hexagonal TiTaN2 [P6_3/mmc] by r²SCAN+rVV10 (remark: the magnetic order is undecided) -> largest site-resolved magnetic moment 0.27 Bohr magnetons, μ_0M 0.12 T, abs(P(E_F)) 4 %, energy change from FM to the most stable non-FM ordering 4 meV per magnetic atom
ZnAs2 [P21/c], (100) surface by r²SCAN -> γ_surf 0.42 J/m^2